Formula, Case, Method, Remark, NQCC C_Q for ¹⁷O [MHz]
low-density amorphous structure of InGaZnO4 at 5.53 grams per cubic centimetre, "O atom (bonded to 4 In; 3.03 Å from the defect) at an O vacancy holding one H (charge +1; as H on metal; the missing O was bonded to 2 In and 1 Ga; nearest metals Ga at 2.0 Å, In at 2.1 Å, In at 2.7 Å, Ga at 3.0 Å and Zn at 3.3 Å)", HSE06 on r2SCAN geometries, such values missed their lab check; a learned potential made the glass, -2.24